Calculated properties

Within PBEsol+DMFT, Pd6CoFe (P4/mmm, #123) is found to have a largest screened d-shell local moment in the paramagnetic phase of 3.004 μ_B and a maximum instantaneous local moment of a d shell of 3.115 μ_B.

CrNi6As (P4/mmm) was studied in PBEsol+DMFT, where its largest screened d-shell local moment in the paramagnetic phase equals 2.921 μ_B and its maximum instantaneous local moment of a d shell equals 3.334 μ_B.

Pt6Ti2B (Fm-3m, #225) was studied in PBEsol+DMFT, where its largest screened d-shell local moment in the paramagnetic phase equals 0.639 μ_B, its maximum instantaneous local moment of a d shell equals 1.658 μ_B and its quasiparticle mass enhancement equals 1.283.

Mo2PtS6 (P-3m1) (on the lattice of Zr2PtS6) was studied in PBEsol+DMFT, where its largest screened d-shell local moment in the paramagnetic phase equals 0.974 μ_B, its maximum instantaneous local moment of a d shell equals 2.068 μ_B and its quasiparticle mass enhancement equals 1.898.

Within PBEsol+DMFT, PbCo2V (Fm-3m, #225) is found to have a largest screened d-shell local moment in the paramagnetic phase of 0.833 μ_B, a maximum instantaneous local moment of a d shell of 2.040 μ_B and a quasiparticle mass enhancement of 2.123.

V3WS4Se2Te2 (P3m1, #156) was studied in PBEsol+DMFT, where its largest screened d-shell local moment in the paramagnetic phase equals 0.722 μ_B, its maximum instantaneous local moment of a d shell equals 1.952 μ_B and its quasiparticle mass enhancement equals 1.623.

Within PBEsol+DMFT, Hf4TiSSe9 (P3m1) is found to have a largest screened d-shell local moment in the paramagnetic phase of 0.059 μ_B and a maximum instantaneous local moment of a d shell of 1.423 μ_B.

Co5Ti (Cm, #8) was studied in PBEsol+DMFT, where its largest screened d-shell local moment in the paramagnetic phase equals 0.500 μ_B, its maximum instantaneous local moment of a d shell equals 1.627 μ_B and its quasiparticle mass enhancement equals 1.754.

Fe3CrTe4 (P-43m, #215) ((001) plane strained biaxially by -3%, remaining dimensions unchanged) was studied in PBEsol+DMFT, where its largest screened d-shell local moment in the paramagnetic phase equals 1.843 μ_B, its maximum instantaneous local moment of a d shell equals 2.621 μ_B and its quasiparticle mass enhancement equals 4.170.

AlTi3N (Pm-3m, #221) was studied in PBEsol+DMFT, where its largest screened d-shell local moment in the paramagnetic phase equals 0.216 μ_B, its maximum instantaneous local moment of a d shell equals 1.607 μ_B and its quasiparticle mass enhancement equals 1.250.

CaCoC (P4/nmm) was studied in PBEsol+DMFT, where its largest screened d-shell local moment in the paramagnetic phase equals 0.048 μ_B, its maximum instantaneous local moment of a d shell equals 1.423 μ_B and its quasiparticle mass enhancement equals 1.102.

Al4CoRh2 (P4/mmm, #123) was studied in PBEsol+DMFT, where its largest screened d-shell local moment in the paramagnetic phase equals 0.272 μ_B, its maximum instantaneous local moment of a d shell equals 1.382 μ_B and its quasiparticle mass enhancement equals 1.241.

Within PBEsol+DMFT, Pt2NbSe3Te3 (P3m1, #156) is found to have a largest screened d-shell local moment in the paramagnetic phase of 0.373 μ_B, a maximum instantaneous local moment of a d shell of 1.792 μ_B and a quasiparticle mass enhancement of 1.193.

Within PBEsol+DMFT, CoHgC4N4Se4 (I-4, #82) is found to have a largest screened d-shell local moment in the paramagnetic phase of 2.785 μ_B and a maximum instantaneous local moment of a d shell of 2.837 μ_B.

MoTa2S4Se2 (P-6m2, #187) ((0001) plane strained biaxially by +3%, remaining dimensions unchanged) was studied in PBEsol+DMFT, where its largest screened d-shell local moment in the paramagnetic phase equals 0.070 μ_B, its maximum instantaneous local moment of a d shell equals 1.777 μ_B and its quasiparticle mass enhancement equals 1.012.

Sn2CoN2 (I4/mmm) was studied in PBEsol+DMFT, where its largest screened d-shell local moment in the paramagnetic phase equals 1.252 μ_B, its maximum instantaneous local moment of a d shell equals 1.725 μ_B and its quasiparticle mass enhancement equals 2.661.